First-principles data

single Co adatom on Al(111) with 0.25 ML Ru substituted into the top layer | transition-state theory on RPBE (remark: not checked against measurements; the adatom is metastable, as it's lower once it enters or rearranges the surface; functionals disagree on its spin; the added element's arrangement is assumed; the prefactor is assumed, and may be tenfold off) | rate per path of the adatom exchange mechanism with a surface-layer atom at 25 °C: 2.8e+10 s⁻¹ | rate per path of the adatom exchange mechanism with a surface-layer atom at 100 °C: 1e+11 s⁻¹ | rate per path of the adatom exchange mechanism with a surface-layer atom at 250 °C: 5e+11 s⁻¹
individual Ga atom on the (100) surface of Pd | transition-state theory on r²SCAN+rVV10 with PBEsol's prefactor (remark: this method missed its lab check on barriers; the slab's magnetism may be an artefact; the prefactor is assumed, and may be tenfold off) | rate per path of the adatom exchange mechanism with a surface-layer atom at 25 °C: 1.0 s⁻¹ | rate per path of the adatom exchange mechanism with a surface-layer atom at 100 °C: 380 s⁻¹ | rate per path of the adatom exchange mechanism with a surface-layer atom at 250 °C: 310000 s⁻¹ | rate per path of the adatom exchange mechanism with a surface-layer atom at 400 °C: 1.3e+07 s⁻¹